Calculated properties

| Formula | Space group | Method | Result |
|---|---|---|---|
| ZnPbSSe | #187 | rVV10 | volume per atom 23.2 Å³ per atom |
| TaP | #63 | hybrid DFT (HSE06) | electronic density of states near the Fermi level (within about 0.2 eV) 0.332 states/eV per atom; mean Fermi velocity ⟨v_F⟩ 5.499 10⁵ m/s |